DFT results

PET-OMat-S (machine-learned potential) gives monoclinic Al2Mg3N4 (space group C2/c, No. 15) an atomic volume of 11 A^3/atom.
PBE+D3(BJ) predicts that bismoclite (BiOCl) (+2% uniaxial strain along [001]) has a low-frequency dielectric constant of 40.